Calculated properties

[LDA] ordered Pd5Se0.5S0.5 (P-1) (remark: doubtful: it includes the strain energy of another functional's geometry): energy of mixing from Pd5Se and Pd5S in the C2/m structure = 0.685 meV/atom